Calculated properties

IrPt (Pm-3m); MS-B86bl; E_form 0.43 eV/atom
La2ScAlO6 (C2/m); HSE06; E_form -3.55 eV/atom
Ba2Y2Sn2O (I4/mmm); r2SCAN; E_form -1.60 eV/atom
ZrNi2Sn (P63/mmc); SCAN (remark: doubtful: it includes the strain energy of another functional's geometry); E_form -0.60 eV/atom
Ti3Rh6MnFe2 (C2/m); r2SCAN (remark: not the ground state; doubtful); E_form -0.62 eV/atom
GeSSe (P63mc); SCAN (remark: doubtful: it includes the strain energy of another functional's geometry); E_form -0.19 eV/atom
Ti2NiAl2 (R3m); RPA@PBEsol (remark: doubtful: it includes the strain energy of another functional's geometry); E_form -0.13 eV/atom
Cu2SiS3 (Cm); PET-MAD-S 1.6 (machine-learned potential); E_form -0.44 eV/atom